Computed values

crystal; symmetry; method; result
Zn2WMoO6; P21/c; r2SCAN+U; "C11 340 GPa; C12 174 GPa; C13 130 GPa; C22 358 GPa; C23 135 GPa; C33 326 GPa"
Ca3LaSb3; P213; r2SCAN+rVV10; "C11 94.8 GPa; C12 22.1 GPa; C44 23.6 GPa"